First-principles data

According to HSE06, Ga2AlN3 in P3m1 (+1% biaxial strain in the (0001) plane) has a lattice constant a of 3.188 Å, a unit-cell parameter c of 15.27 Å, a ρ of 5.149 g/cm³, an average nearest-neighbor distance of 1.924 Å, a shortest Al–neighbor distance in the first coordination shell of 1.893 Å and a first-shell Al bond distance (max.) of 1.924 Å.
At the PET-OMat-S (machine-learned potential) level, Fe2Cu4SeS3 in Cm shows a volume per atom of 14.1 Å^3/atom.
According to PBEsol, MgCu2SiS2Se2 in No. 5 has an effective mass of electrons of 0.17 m_e.
According to PET-MAD-S 1.6 (machine-learned potential), CaAuGe2 in No. 63 has a volume per atom of 21.5 Å^3/atom.
According to GW (G₀W₀@PBEsol), KSnAs in No. 186 ((10-10)-plane biaxial strain: -1%) has a computed Eg^dir of 0.538 eV.
According to PET-OMAD-S (machine-learned potential), Ga4Al3N2As5 in No. 44 has a ΔEf of -0.28 eV/atom.
According to AM05, PtNiSi2 in Pm (-1.6% biaxial strain in the (001) plane) has a density of states within about 0.4 eV of the Fermi energy of 0.305 states/eV per atom.
At the r²SCANh level, ZrSnS2Se2 in No. 8 ((010)-plane biaxial strain: -1.5%) shows a computed electronic band gap of 0.73 eV.
At the GFN1-xTB (tight binding) level, B6As5Sb in Pm shows a computed electronic band gap of 0.94 eV.
At the HSE06 level, cubic spinel germanium nitride ((110)-plane biaxial strain: -2.4%) shows a computed electronic band gap of 3.21 eV.
At the PBEsol+DMFT level, Nb6AlGa in Pm-3 shows a largest local d moment surviving at long times in the paramagnet of 0.185 Bohr magnetons, a largest instantaneous d-shell moment m_inst of 1.738 Bohr magnetons and a quasiparticle mass enhancement factor m*/mb of 1.135.
According to HSE06@PBE, B2PAs in No. 156 ((0001)-plane biaxial strain: -1.2%) has a computed Eg^dir of 3.330 eV.